Simulation summary

With LAK ΔSCF on r²SCAN geometries, we obtain for an O atom (neighbours Ga at 1.86 Å (which has 4 O), Ga at 1.96 Å (5 O), Ga at 2.17 Å (5 O), In at 2.28 Å (7 O)) in amorphous In-Ga oxide (In:Ga = 1:2) (defect-free, quenched sample 1) (remark: not checked against measurements; a learned potential made the glass) an O 1s core-level shift (CLS) from the mean O binding energy in the pristine film of 0.12 eV. Calculations on an O atom (bonded to 1 In, 1 Ga and 1 Zn; 2.92 Å from the defect) at an O vacancy holding two H (charge 0; as two H on metals; the missing O was bonded to 1 In, 1 Ga and 1 Zn; nearest metals Ga at 1.7 Å, Zn at 1.8 Å, In at 2.7 Å, Zn at 2.8 Å and In at 3.5 Å) in low-density a-InGaZnO4 (ρ = 5.24 g/cm³) with LAK on r²SCAN geometries (remark: such values missed their lab check; a learned potential made the glass) yield a ¹⁷O C_Q of 4.37 MHz. With DFT (LDA), we obtain for Y-doped antipolar orthorhombic Pbca ZrO2 with 6.25% Y on the cation sites and 1.56% charge-compensating O vacancies on the O sites (epitaxial constraint: polar phase (001), biaxial strain +1%, orientation of lowest energy for this phase, 1 SQS, Zr30Y2O63) (remark: not checked against measurements) a shortest axis of the pseudocubic unit cell of 4.969 Å, a bpc (apc ≤ bpc ≤ cpc) of 5.082 Å and a length of the longest pseudocubic cell edge of 5.273 Å. Calculations on the reaction Ru(CH2CHCH2)* + H* → Ru* + CH3CHCH2* on Ru(0001) with harmonic transition-state theory on rev-vdW-DF2 (remark: this method missed its lab check on barriers; the saddle is only one stage's, and another may be higher; DFT didn't follow the whole path) yield a 200 °C forward rate constant per site at unit coverages, log10(k/s⁻¹) of -0.2, a 300 °C forward rate constant per site at unit coverages, log10(k/s⁻¹) of 2.0, a 400 °C forward rate constant per site at unit coverages, log10(k/s⁻¹) of 3.5 and a lg(k_rev/s⁻¹) at 300 °C, site-normalised, unit coverages of 5.7. With a collision-limit estimate on PBE0-D3(BJ), we obtain for the gas-phase reaction WF5(OEt) → WF5 + OEt (remark: not checked against measurements) a maximum possible log10 k∞ at 200 °C, k∞ in s⁻¹ of -20.2, a maximum possible log10 k∞ at 300 °C, k∞ in s⁻¹ of -13.1 and a maximum possible log10 k∞ at 400 °C, k∞ in s⁻¹ of -8.2. Calculations on the reaction Al(C2H5)3Cl* + NiCl* → Al(C2H5)2Cl* + Ni(C2H5)Cl* on the Al/Ni-terminated NiAl(110) surface with rev-vdW-DF2 (remark: this method puts whole depositions too far uphill) yield a ΔE_rxn (species adsorbed separately) of -0.93 eV. Calculations on the etch step (*O)3SiCl + HF(g) → (*O)2SiClF + *OH (HF breaking the Si-O back bond) on amorphous SiO2 surface with a coverage of 4.1 OH/nm² (initial coordination shell of the reacting Si: 3 O at 1.61, 1.63 and 1.64 Å plus 1 Cl at 2.01 Å, scissile bond 1.64 Å, supercell area 1.45 nm²) with r²SCAN+rVV10 (remark: one patch of a glass that a learned potential made; one site of one small amorphous model; the surface is metastable, as it has a lower form) yield a ZPE correction to the activation energy from the adsorbed state of -0.08 eV, a ZPE(TS) − ZPE(separated reactants) of 0.00 eV, a ZPE correction to the reactant adsorption energy of 0.08 eV and a change in zero-point energy from the separated reactants to the product of 0.09 eV. With DFT-HSE06, we obtain for diffusion of the In_Ga-V_Ga complex in wurtzite GaN (path: the lowest for long-range travel within one plane, charge -3) (remark: a rival form or path lies close; not checked against measurements) a lowest principal value of the elastic dipole difference, saddle point minus orientation-averaged ground state (positive = expansive) of -12.2 eV, an intermediate principal value of the saddle-point elastic dipole tensor relative to the orientation-averaged ground state (positive = expansive) of -3.8 eV and a ΔP_max, largest principal elastic dipole of the transition state after subtracting the orientation-averaged ground-state dipole (positive for dilatation of the crystal) of 5.2 eV.